DFT results

compound  case  theory  mean Li bond length [Å]
wurtzite ZnO with Li on 4.17% of the cation sites and Al on 4.17% of the cation sites  stress-free, one quasi-random Zn44Li2Al2O48 cell  r2SCAN+rVV10  1.961